Calculated properties

## VWSi4 [Cmmm], (010) surface, 3.9 Å film
PBE results
remark: doubtful: it includes the strain energy of another functional's geometry
surface energy: 2.31 J/m²

## TiMoTe4 [C2/m]
LDA results
density of states within about 0.4 eV of the Fermi level: 0.742 states/eV per atom

## (11-20)-oriented rhombohedral CdSnTe$_{3}$ surface [R3m], 8.9 Å film
PBE results
electron affinity: 4.03 eV

## orthorhombic Ru$_{5}$Rh [Pmm2], platinum atom occupying a ruthenium lattice site (site 4 of 7), 10% Pt
r2SCAN results
density of states within about 0.4 eV of the Fermi level: 0.964 states/eV per atom

## zircon-type ScAsO4 [I41/amd]
LDA results
calculated smallest direct gap: 3.249 eV

## hexagonal TaNbC$_{2}$ [P-6], lead atom occupying a tantalum lattice site (3-fold site), 16.7% Pb
PBE results
density of states within about 0.4 eV of the Fermi level: 0.411 states/eV per atom

## orthorhombic PbSe (lead selenide) [Cmcm], 2D form, 3 layers
rev-vdW-DF2 results
cleavage energy: 0.44 J/m²

## (010)-oriented orthorhombic Ta$_{2}$WMo$_{2}$ surface [Fmmm], 4.6 Å film
PBEsol results
density of states within about 0.2 eV of the Fermi level: 1.099 states/eV per atom

## SnGe3 [P3m1], (11-20) surface, 6.2 Å film, hydrogen-capped
r2SCAN results
calculated band gap: 2.04 eV

## (100)-oriented t-hafnium oxide surface, 10.8 Å film
PET-OMat-S (machine-learned potential) results
surface energy: 0.98 J/m²

## trigonal Ti$_{2}$CN [P-3m1]
PET-OMat-S (machine-learned potential) results
volume: 9.9 Å³ per atom

## cubic NiSiAs [F-43m], gallium atom occupying a silicon lattice site, 1 in 8
PBEsol results
substitution energy: -0.33 eV

## triclinic CdZnTe$_{2}$ [P1], neutral interstitial copper, 32-atom cell
PBEsol results
calculated widest gap near the Fermi level: 0.737 eV
calculated gap between filled and empty levels: 0.000 eV

## PtPdGeSi [Pmc21]
r2SCAN results
calculated band gap: 0.00 eV

## Sc3In2N5 [Immm], (010) surface, 4.5 Å film
PBEsol results
calculated band gap: 1.43 eV

## monoclinic SnSiO$_{4}$ [C2]
PBE results
lattice constant a: 13.29 Å
lattice constant b: 5.080 Å
lattice constant c: 9.240 Å
density: 2.997 g/cm³
mean distance to the nearest neighbour: 1.741 Å
β of the conventional cell: 131.5 °